First-principles data

Q: What does DFT-PBEsol give for FeAu₇ (space group I4/mmm, No. 139) (uniaxial strain ε = -2% along [110])?
A: The calculated VBM–CBM gap is 0.00 eV.

Q: What does DFT-PBEsol give for In3Al5As8 (space group P3m1)?
A: The effective mass of electrons is 0.06 mₑ.